bare Cu(111), reaction [C4H9S]* + Ru(tmm)(CO)3 → [C4H9S]Ru(tmm)(CO)2* + CO (Ru(tmm)(CO)3 = tricarbonyl(trimethylenemethane)ruthenium) at a full inhibitor layer of butanethiol (bound by BuSH → C4H9S* + ½ H2; 6.1 per nm²), 1.48 nm² cell, gas at 10 Pa; transition-state theory on rev-vdW-DF2//r2SCAN+rVV10 (remark: not checked against measurements; from a constrained structure, not a true saddle; the final products' energy is unknown; with estimated vibrations); log10 of the net rate per site in s⁻¹, ignoring competing reactions (150 °C) -89.8; log10 of the net rate per site in s⁻¹, ignoring competing reactions (250 °C) -72.8; log10 of the net rate per site in s⁻¹, ignoring competing reactions (350 °C) -61.2
Ga in place of one Si atom 2.7 Å below the Si-terminated hexagonal MoSi2(10-11) surface; RPBE on rescaled rev-vdW-DF2 geometries (remark: the same calculation in rev-vdW-DF2 missed its lab check on pure metals); substitution energy (Ga taken from gaseous GaH3 minus 3/2 H2, Si returned to solid Si) -0.58 eV; segregation energy (from the like site 4.5 Å deep, negative if this site is favored) 0.00 eV
[CuI(H2O)3]⁰(aq), singlet with a tetrahedral ligand arrangement; B3LYP-D4/C-PCM with 12 explicit outer waters; mean bond length from Cu to I 2.574 Å; mean bond length from Cu to water 2.201 Å; number of hydrogen bonds donated to the outer waters 6; number of hydrogen bonds accepted from the outer waters 6
the gas-phase dissociative ionization e⁻ + Hf(NH2)2(NMe2)2 → Hf(NH2)2(NMe2)⁺ + NMe2 + 2 e⁻; r2SCAN-D4//ωB97X-D3(BJ) (remark: not checked against measurements); thermochemical threshold energy at 0 K 9.42 eV